{"compound": "BN", "space_group": "F-43m", "method": "MS2", "energy difference ΔE with respect to the wurtzite phase [meV/atom]": -19.17}
{"compound": "V5HfCN5", "space_group": "P3m1", "method": "PW91", "calculated band gap [eV]": 0.00}